Zn4CdSeTe4 [Cm] by Stillinger-Weber (force field) -> Voigt–Reuss–Hill shear modulus 21.87 GPa, E_VRH 57.75 GPa, VRH Poisson's ratio 0.320, longitudinal wave velocity of the polycrystalline aggregate 3.818 km/s, transverse acoustic velocity vT in polycrystalline form 1.963 km/s, Debye temperature (elastic) 215.1 K
B2 IrAl [Pm-3m], +1% uniaxial strain along [110] by DFT-r2SCAN (remark: doubtful) -> density of states within about 0.2 eV of the Fermi energy 0.273 states/eV per atom, average band velocity magnitude at EF 4.444 10⁵ m/s
AlInIr2Ti2Mg2 [P-4m2], ε_biax = +0.5% in the (001) plane by MACE-MPA-0 (machine-learned potential) -> atomic volume 16 Å³/atom
Ir4Nb3HfCa2 [C222], P = 6 GPa by DFT-r2SCAN -> longest Hf–neighbour distance in the first coordination sphere 2.618 Å, volume strain εV -3.553 %
Ag5Pd [Cmmm] by DFT-r2SCAN -> atomic volume 17 Å³/atom
HgTe (mercury(II) telluride) [F-43m], ε_biax = -2% in the (110) plane by DFT-r2SCAN -> mass per unit volume 7.821 g/cc, average nearest-neighbor distance ⟨dNN⟩ 2.826 Å, min. Te–1NN distance 2.826 Å, longest Te–neighbour distance in the first coordination sphere 2.835 Å, (110) out-of-plane strain 1.909 %; vs lab value: unstrained HgTe (F-43m): density = 8.081 g/cm³ (single crystal, 290 K)
FeCaSrRaS6 [F-43m], magnetic ordering: ferromagnetic by DFT-PBEsol -> formation energy -1.2 eV/atom
ZnPt6Nb [Amm2] by MS-B86bl (remark: doubtful: it includes the strain energy of another functional's geometry) -> relative energy vs. P4/mmm ordering 4.260 meV/atom
BiCl5 [P63/mmc] by PBE0 -> calculated energy gap 2.5 eV
BiLaRb2S4 [P2/m], P = 2 GPa by DFT-HSE06 -> calculated energy gap 2.7 eV
Bi2OS2 [P4/nmm], ε_biax = -1.5% in the (001) plane by PET-MAD-S 1.6+D3(BJ) (machine-learned potential) -> strain energy 5.566 meV/atom, half-trace of the in-plane stress tensor (compression negative) -2.769 GPa
PbCd4Te5 [R-3m], P = 4.5 GPa by mBEEF (remark: doubtful) -> density of states within about 0.2 eV of the Fermi energy 0.240 states/eV per atom
SnSi5N8 [I-4] by DFT-PBEsol -> hole effective mass (harmonic mean over directions) 1.306 m_e, Voigt–Reuss–Hill shear modulus 115.0 GPa, E_VRH 296.5 GPa, c11 335.3 GPa, c12 191.1 GPa
BBr3 (boron(III) bromide) [P6_3/m], P = 8 GPa by HSE06+D3 -> bulk modulus K 44 GPa
CoPtGeSi [P4mm] by DFT-PBEsol -> formation energy -0.4 eV/atom
Al3Cu3Co2 [Pmmm] by DFT-HSE06 -> net magnetic moment μ 0.4 μ_B/atom
HMgOF [Pmn21] by GW (G0W0@r2SCAN) -> calculated Eg^dir 8.935 eV
V2PdNi3 [P4/mmm] by DFT (LDA) -> density of states within about 0.2 eV of the Fermi energy 1.112 states/eV per atom
CSi7 [P-4m2] by DFT-r2SCAN -> mass per unit volume 2.495 g/cc, average nearest-neighbor distance ⟨dNN⟩ 2.217 Å, lattice constant a 3.649 Å, unit-cell parameter c 10.43 Å, C-site bond length averaged over the 4 nearest neighbours 2.076 Å
LaSiO [R-3m] by vdW-DF2 -> atomic volume 22 Å³/atom
SnNi2Ba2 [C2/c] by DFT-HSE06 (remark: doubtful: it includes the strain energy of another functional's geometry) -> formation energy -0.2 eV/atom
PtTaS4 [P2/m] by rVV10 -> formation energy -0.7 eV/atom
InPt4Ce [F-43m], ε_biax = +1% in the (001) plane by DFT-r2SCAN -> density of states within about 0.2 eV of the Fermi energy 0.776 states/eV per atom, strain energy 2.499 meV/atom, half-trace of the in-plane stress tensor (compression negative) 2.104 GPa
PtFe6Ge [P4/mmm] by PET-OMat-S (machine-learned potential) -> atomic volume 12 Å³/atom
W4Mo5 [P-3m1] by PET-OMat-S (machine-learned potential) -> lowest optical phonon frequency at Γ (imaginary shown as negative) 114.2 cm-1
GaYI2Cl2 [P-1], ε_biax = +1% in the (001) plane by r2SCAN+rVV10 (remark: doubtful) -> hole effective mass (harmonic mean over directions) 0.804 m_e
Ag2Mn3Rh [Amm2] by DFT-r2SCAN (remark: not the ground state) -> atomic volume 16 Å³/atom
UAl2 (uranium dialuminide) [Fd-3m], +3% [001] uniaxial strain by DFT-r2SCAN -> atomic volume 19 Å³/atom
RuCuAl [Imma], +1% uniaxial strain along [001] by DFT-r2SCAN -> net magnetic moment μ 0.3 μ_B/atom
In2Ga3Al2P7 [R3m], +1.5% uniaxial strain along [1-100], other dimensions held by DFT-HSE06 -> calculated energy gap 1.9 eV
C8H7ClO2Ru [P-1] by r2SCAN+D3(BJ) (remark: doubtful) -> hole effective mass (harmonic mean over directions) 8.059 m_e
Ir2FeCr [Pmmm], ε_biax = +1% in the (001) plane by DFT-HSE06 (remark: doubtful: the run may have ended in a false, metastable or unconverged electronic or spin state) -> largest single-site spin moment (m_max) 3.461 Bohr magnetons